DFT results

- CaMg2P2 [P-3m1], ion: Mg, by: vacancy, directions: 1: r2SCAN (on a learned potential's structures, which DFT didn't relax again where its forces were small, with any size correction from that potential's own relaxations) activation energy for magnesium migration by the vacancy mechanism along the most favourable path 0.62 eV